Computed values

When H on S's site in galena (PbS) [Fm-3m] is calculated with r2SCAN+rVV10, the shortest H–Pb bond length, q = +1 is 2.25 Å and the off-center displacement of H (charge state +1) is 0.93 Å.